Calculated properties

| Compound | Space group | Case | Theory | Remark | Result |
|---|---|---|---|---|---|
| Ti6PdPt | Pm-3 | - | EAM (force field) | - | volume 17 Å³ per atom |
| KLi3O2 | Pn-3m | - | rMGGAC | doubtful | hole mass (harmonic mean over directions) 5.169 m_e |
| BaZnLa₂O₅ | No. 71 | - | vdW-DF-cx | doubtful: it includes the strain energy of another functional's geometry | formation energy -3.1 eV per atom |
| Rh₅Pd | No. 123 | - | r²SCAN | - | formation energy 0.0 eV per atom |
| NaCuHgSnSe₄ | No. 82 | - | HSE06 | - | volume 28 Å³ per atom |
| AgHfPO₅ | No. 15 | - | GW (G₀W₀@r²SCAN) | - | calculated smallest direct gap 5.167 eV |
| YZr₂N₃ | No. 164 | - | HISS | - | volume 13 Å³ per atom |
| Zn4S3Se | R3m | - | PET-OMAD-S (machine-learned potential) | - | formation energy -0.8 eV per atom |
| AgAuBi₂O₄ | No. 12 | - | r²SCAN+D4 | - | hole mass (harmonic mean over directions) 1.528 m_e; energy of mixing from AuBiO2 and AgBiO2 in the C2/m structure -6.927 meV/atom |
| In₃Al₂P₄Sb | No. 44 | on the lattice of In3Al2As4Sb | PET-OMat-S (machine-learned potential) | - | lowest optical phonon at the zone centre (negative if imaginary) 45.93 cm⁻¹ |
| RbNaS | P4/nmm | - | GGA-PBEsol | - | calculated smallest direct gap 2.428 eV |
| W₅Nb₄ | No. 12 | - | r²SCAN | - | mean distance from the Nb site to its 8 nearest neighbours 2.804 Å |
| NbTiN₂ | No. 26 | on the lattice of NbMoN2 | HSE06 | - | calculated band gap 0.0 eV |
| YRu2B2 | I4/mmm | - | SevenNet-l3i5 (machine-learned potential) | - | shear modulus (Hill average) 47.25 GPa; Young's modulus (Hill average) 122.4 GPa; elastic constant C11 177.2 GPa; elastic constant C12 68.84 GPa; elastic constant C13 61.10 GPa; elastic constant C33 162.5 GPa |
| BaMg₂O₃ | No. 164 | - | r²SCAN | - | volume 13 Å³ per atom |
| Mg₃Zn₂Se₅ | No. 166 | - | SOGGA | - | calculated smallest direct gap 0.974 eV |